According to vdW-DF-cx, As<sub>4</sub>Hf<sub>4</sub>IrRh<sub>3</sub> (space group P-43m) has a hole eff. mass (directional harmonic avg.) of 0.202 m₀.

According to DFT-PBEsol, Ga2Al4AsBi5 (space group P3m1) (-1% biaxial strain in the (11-20) plane) has an elastic strain energy of 1.536 meV/atom and a mean biaxial stress (tension positive) of -0.858 GPa.

According to revM06, C6H9FO4 (space group P212121) has a calculated E<sub>gap</sub> of 8.05 eV.

According to SevenNet-l3i5 (machine-learned potential), CSnTi<sub>3</sub> (space group Pm-3m) has an isotropic shear modulus μ (Hill approximation) of 61.03 GPa, a modulus of elasticity (Hill average) of 162.8 GPa, an elastic modulus C<sub>11</sub> of 290.0 GPa, an elastic modulus C<sub>12</sub> of 100.5 GPa, an elastic modulus C<sub>44</sub> of 45.13 GPa and an isotropic Poisson ratio (VRH) of 0.334.

At the DFT-HSE06 level, In3GaAsSb3 (space group R3m) (-0.8% biaxial strain in the (10-10) plane) shows a calculated E<sub>gap</sub> of 0.00 eV.

According to r2SCAN+D3(BJ), HfS<sub>6</sub>SnV (space group P312) has a net spin moment of 0.11 μB/atom.

At the SevenNet-l3i5 (machine-learned potential) level, Mo<sub>8</sub>TaW<sub>2</sub> (space group C2/m) shows an isotropic shear modulus μ (Hill approximation) of 54.22 GPa, a modulus of elasticity (Hill average) of 152.5 GPa, an isotropic Poisson ratio (VRH) of 0.406, a polycrystalline longitudinal elastic wave velocity v<sub>l</sub> of 5.284 km/s, a transverse elastic wave velocity in the polycrystal of 2.098 km/s and a Debye characteristic temperature from elastic data of 280.1 K.

At the DFT-HSE06 level, palmierite-type strontium orthovanadate (+2% (10-10) biaxial strain, out-of-plane dimension fixed) shows a nearest-neighbor distance averaged over all atoms of 1.892 Å, a shortest O–neighbor distance in the first coordination shell of 1.687 Å and a longest O bond length in the first coordination shell of 1.715 Å.